β-carborundum, vacancy-N pair (V_C–N_C), 3C polytype, charge -1, Cs symmetry
functional: PBEsol at r²SCAN's lattice
interatomic distance d_N–Si from the defect N, averaged over 3 adjacent Si atoms: 1.805 Å